Task: estimate the HSE06 on r²SCAN geometries result for an In atom (neighbours O at 2.14, 2.15, 2.17, 2.19, 2.22 and 2.39 Å; nearest metal Ga at 3.04 Å; 4.05 Å from the defect) at an O vacancy holding two H (charge +1; as H2; the missing O was bonded to 1 In and 2 Ga; nearest metals Ga at 2.1 Å, In at 2.5 Å, Ga at 2.6 Å, Ga at 2.9 Å and Ga at 3.4 Å) in amorphous InGaZnO_x (In/Ga/Zn molar ratio 1/4/1) (remark: not checked against measurements; a learned potential made the glass; this method's Ga and In couplings were 30 to 70% too small in two measured radicals; the isotropic part lacks core polarization; this form is never the stable one in HSE06).
Answer: isotropic hyperfine constant A_iso of ¹¹⁵In 48.1 MHz, smallest-magnitude principal value of the ¹¹⁵In hyperfine tensor 47.6 MHz, ¹¹⁵In hyperfine coupling tensor principal component (intermediate in magnitude) 48.0 MHz and largest-magnitude eigenvalue of the In-115 hyperfine matrix 48.6 MHz

Q: What does PBE0-D3(BJ) give for the gas-phase reaction Al(N(CH3)2)2(dmap) → Al(CH3N(CH2)CH2CH(CH3)O)(N(CH3)2) + HN(CH3)2 (dmap: 1-dimethylamino-2-propoxide) (remark: the same calculation in ωB97M-V missed its lab check on main-group barriers; the saddle lies below the separated products)?
A: The ΔH‡_298 (single step) is 159.3 kJ mol⁻¹ and the entropy of activation at 298 K and 1 bar for a single step is -9 J/(mol K).

Q: What does ωB97M-V//r²SCAN+rVV10 give for the reaction Zr-O-H* + Hf(NMe2)4 → Zr-O-Hf(NMe2)3* + HNMe2 (next cycle's ligand exchange; following O-H* + ZrCl4 → O-ZrCl3* + HCl and then O-ZrCl3* + H2O → O-ZrCl2(OH)* + HCl and then O-ZrCl2(OH)* + H2O → O-ZrCl(OH)2* + HCl and then O-ZrCl(OH)2* + H2O → O-Zr(OH)3* + HCl; the grafted Zr is bonded to one O and one OH of the surface) on SiO₂(101) surface (α-cristobalite) bearing 4.9 OH/nm² as single silanols (1.63 nm² cell) (remark: r2SCAN+rVV10 missed its lab check on barriers; a lower path may exist)?
A: The Ea (relative to the adsorbed state) is 0.27 eV, the transition-state energy relative to the separated reactants is -1.95 eV, the backward barrier from the adsorbed products is 1.12 eV and the overall barrier height, largest energy difference between any state and a later, higher one, counting desorption is 1.58 eV.

Task: estimate the harmonic transition-state theory on rev-vdW-DF2 result for the decomposition step of surface-bound cyclic C(CCH₂)CHCH(O)CHCH to cyclic C(CCH)CHCH(O)CHCH plus adsorbed H on Ru(101̄1) (remark: this method missed its lab check on barriers).
Answer: lg(k_fwd/s⁻¹) at 200 °C 9.9, lg(k_fwd/s⁻¹) at 300 °C 10.5, lg(k_fwd/s⁻¹) at 400 °C 10.9 and 300 °C reverse rate constant per site at unit coverages, log10(k/s⁻¹) 6.2

Q: What does LDA give for wurtzite GaN with Zn on 16.7% of the cation sites and Zr on 16.7% of the cation sites ((0001) film at 0% biaxial strain, one quasi-random Ga32Zn8Zr8N48 cell) (remark: not checked against measurements)?
A: The k_t² is 9.2 %.

Q: What does scalar-relativistic CCSD(T) give for an isolated pair of neutral Zr and Ta atoms (lowest electronic state found, classical scattering by the repulsive part of the potential, by centre-of-mass energy) (remark: not checked against measurements)?
A: The momentum-transfer cross section at 100 eV is 4.82 Å², the momentum-transfer cross section at 300 eV is 3.20 Å², the momentum-transfer cross section at 1000 eV is 1.86 Å² and the momentum-transfer cross section at 3000 eV is 1.04 Å².

Task: estimate the a collision-limit estimate on PBE0-D3(BJ) result for the gas-phase reaction BMe3(NMe3) → BMe3 + NMe3 (remark: not checked against measurements; at the collision or kT/h limit).
Answer: log₁₀ of the upper-bound high-pressure-limit rate coefficient in s⁻¹ at 200 °C 13.0 and log₁₀ of the upper-bound high-pressure-limit rate coefficient in s⁻¹ at 300 °C 13.1

Task: estimate the r²SCAN+rVV10 result for the reaction [C6H6N]* + MoOF4 → F* + [C6H6N]MoOF3 at a full inhibitor layer of aniline (bound by aniline + OH* → C6H6N* + H2O; 4.5 per nm²), less one molecule per cell, on a-Al₂O₃ (7.2 OH/nm²) (1.11 nm² cell) (remark: not checked against measurements; in the adsorbed product the ligand only bridges to the surface; its electronic state is in doubt; one patch of a glass that a learned potential made; the slab has a lower form).
Answer: reaction energy from the separated reactants to the adsorbed products -0.47 eV

Task: estimate the transition-state theory on ωB97M-V//PBE0-D3(BJ) result for the gas-phase reaction Ta(NEtMe)5 + NH3 → Ta(NH2)(NEtMe)4 + HNEtMe (remark: not checked against measurements; the barrier from the reactants' complex may be much higher).
Answer: log10 of the pseudo-first-order rate constant in s⁻¹ at 100 Pa of co-reactant and 200 °C -1.5, log10 of the pseudo-first-order rate constant in s⁻¹ at 100 Pa of co-reactant and 300 °C -0.9 and log10 of the pseudo-first-order rate constant in s⁻¹ at 100 Pa of co-reactant and 400 °C -0.5

Q: What does r2SCAN give for Cr incorporated on the B sublattice (Cr_B) in zinc blende BP (remark: this charge state isn't settled)?
A: The Cr–P nearest-neighbour bond length for charge -1 is 2.09 angstrom and the Δr(Cr) from the lattice site, q = -1 is 0.01 angstrom.

Q: What does scalar-relativistic r²SCAN give for an isolated O⁰–Re⁰ atom pair (lowest electronic state found, relative to the separate atoms) (remark: not checked against measurements)?
A: The two-body interaction energy at 0.5 Å separation is 880.3 eV, the two-body interaction energy at 0.6 Å separation is 477.8 eV and the two-body interaction energy at 0.7 Å separation is 262.1 eV.

Q: What does r²SCAN+rVV10 give for oxygen-deficient wurtzite ZnO (4.17% of O sites vacant, no charge compensation) (stress-free, Zn48O46 cell)?
A: The ECN of Zn is 3.8, the average bond length of Zn is 1.968 angstrom, the ECN of O is 4.0 and the average bond length of O is 1.967 angstrom.